HF4N (space group Cmc2_1)
functional: DFT-r2SCAN
average volume per atom: 13 A^3/atom

Sr2ScAsO6 (space group I4/m)
functional: DFT-PBEsol
average volume per atom: 12 A^3/atom

ZrSe2S (space group P2_1/m)
functional: HSE06+D3
average volume per atom: 21 A^3/atom

TaInSeS (space group P3m1)
functional: DFT-r2SCAN
magnetization M: 0.0 μB/atom

CsF (space group P63/mmc), temperature: 300
functional: PET-OMAD, anharmonic (SCPH), static frequency at 300 K (on a structure that the potential relaxed and DFT didn't)
static SCPH frequency of the lowest zone-center optical mode at 300 K using an MLIP: 26 cm-1

BeNb2B2 (space group P4/mbm)
functional: DFT-r2SCAN
volumetric mass density: 6.55 g cm⁻³
atomisation energy per atom: 6.35 eV atom⁻¹
electronic DOS g(E_F): 0.404 per eV per atom

Al2SrTe4 (space group I422)
functional: r2SCAN with independent particles and HSE06's gap, where absorption reaches 1 per μm
remark: by direct transitions alone, 0.91 eV above the indirect gap
optical absorption edge taken at α = 1 μm⁻¹: 3.12 eV

Rh4MgY (space group P6_3mc)
functional: DFT-PBEsol
calculated band-gap energy: 0.0 eV

ordered Mg0.5Cd0.5S (space group P3m1)
functional: DFT-HSE06
average volume per atom: 24 A^3/atom

AsTeI (space group C2/m)
functional: r2SCAN+rVV10
average volume per atom: 32 A^3/atom

BaGeSiF (space group P4/nmm)
functional: r2SCAN+rVV10, from the optical spectrum
plasma frequency ω_p of the free electrons: 4.96 eV

Pd4Ba4P3 (space group R3)
functional: DFT-r2SCAN
√⟨v_F²⟩: 1.83 10⁵ m/s

NaK3P2O6F2 (space group P-3m1)
functional: r2SCAN, of the electrons alone, at long wavelengths
linear birefringence: 0.019
refr. index: 1.487

HgBi2Po4 (space group R-3m)
functional: optB86b-vdW
magnetization M: 0.0 μB/atom

GaMn4Nb4Sb3 (space group P-43m)
functional: DFT-PBE
magnetization M: 0.5 μB/atom

CaPbBr4 (space group P21/c)
functional: DFT-r2SCAN
conduction-band effective mass: 0.48 m0

NaKSO4 (space group Cmcm)
functional: DFT-r2SCAN
magnetization M: 0.0 μB/atom

MoY6O12 (space group R-3)
functional: DFT-r2SCAN
formation energy: -3.6 eV atom⁻¹

TaNaSe2 (space group P6_3/mmc), element: Ta
functional: a learned potential, harmonic, on a structure that the potential relaxed and DFT didn't
lowest Γ-point optical phonon frequency from a machine-learned potential (negative if imaginary): 37 cm-1
highest Γ-point phonon frequency without LO-TO splitting (machine-learning potential): 278 cm-1
lowest cell-doubling zone-boundary phonon frequency (MLIP, imaginary modes shown as negative): 25 cm-1
frequency of the most unstable phonon mode with a machine-learned interatomic potential (negative, or 0 if all modes are stable): 0 cm-1
upper limit of the phonon spectrum predicted by an ML potential: 282 cm-1
⟨ω_ph⟩ (ML potential): 177 cm-1

TaCu3Te4 (space group P-43m)
functional: DFT-HSE06
calculated band-gap energy: 1.7 eV

EuTe2 (space group P4/nmm)
functional: r2SCAN+rVV10
remark: the magnetic order is undecided
magnetization M: 2.1 μB/atom

C54 TiGe2
functional: DFT-r2SCAN
magnetization M: 0.0 μB/atom

NaVO3 (space group Pm)
functional: DFT-r2SCAN
shear modulus μ: 31.5 GPa
elastic modulus (E): 81 GPa

Ni3GaAl4Si (space group P3m1)
functional: r2SCAN, from the optical spectrum
plasma frequency ω_p of the free electrons: 6.74 eV